Calculated properties

We ran revTPSS on Ag2 O21 Ta8 (C2/m) and found that its calculated widest gap near the Fermi level is 2.310 eV and its calculated gap between filled and empty levels is 2.310 eV.
When delafossite CuInO2 (R-3m) is calculated with r2SCAN meta-GGA, the calculated widest gap near the Fermi level is 0.530 eV and the calculated gap between filled and empty levels is 0.530 eV.
When a lead-for-aluminum substitution (site 2 of 2) in Al2 In1 P3 (P3m1) (1 out of 8) is calculated with B3LYP, the calculated widest gap near the Fermi level is 0.420 eV and the calculated gap between filled and empty levels is 0.000 eV.
We ran r²SCAN+rVV10 on an indium-for-zinc substitution (site 2 of 3) in Mg1 O6 Zn5 (R3) (1 out of 10) and found that its calculated widest gap near the Fermi level is 1.069 eV and its calculated gap between filled and empty levels is 0.000 eV.